## Cs5Pb3F15 in P63mc
HSE06 results
theoretical smallest direct gap: 3.28 eV

## LiNa3O2 in P4_2/mnm, no. 136
r²SCAN results
theoretical band-gap energy: 2.3 eV

## IrBeLi2O4 in P4/nmm, no. 129
r²SCAN results
calculated density: 5.34 g/cc
E_hull (compound itself excluded from the hull): 258 meV atom⁻¹
energy of cohesion: 4.83 eV/atom

## SnAg2K2Se4 in P2/c, no. 13
PBE results
calculated density: 4.59 g/cc
E_hull (compound itself excluded from the hull): -3 meV atom⁻¹
energy of cohesion: 2.91 eV/atom
measured: SnAg2K2Se4 (monoclinic): density = 4.845 g/cm³ (single crystal, X-ray density)